Simulation summary

aqueous [Ga(C3H2O4)(OH)(H2O)3], octahedral, singlet, ligand bound by 2 carboxyl O; ligand, in any protonation state: malonate by B3LYP-D4/C-PCM with no outer waters -> O-H bond distance (most positive H) 0.972 angstrom, zero-point vibrational energy 373.8 kJ mol⁻¹, co-ordination number of the gallium centre 6
aqueous [MoO2(H2PO4)2(H2O)2], distorted octahedral, singlet, ligand bound by 2 phosphoryl O, protonated at phosphoryl O ×4; ligand, in any protonation state: phosphate by B3LYP-D4/C-PCM with no outer waters -> O-H bond distance (most positive H) 0.974 angstrom, zero-point vibrational energy 356.7 kJ mol⁻¹, co-ordination number of the molybdenum centre 6
[VO(O2)2(H2O)]- (solvent: water), roughly pentagonal pyramidal, singlet, ligand bound by 4 O; ligand, in any protonation state: peroxide by B3LYP-D4/C-PCM with no outer waters -> O-H bond distance (most positive H) 0.972 angstrom, zero-point vibrational energy 105.1 kJ mol⁻¹, co-ordination number of the vanadium centre 6
[MoCl3(OH)2(H2O)]- (solvent: water), octahedral, triplet by B3LYP-D4/C-PCM with no outer waters -> O-H bond distance (most positive H) 0.972 angstrom, zero-point vibrational energy 143.9 kJ mol⁻¹, co-ordination number of the molybdenum centre 6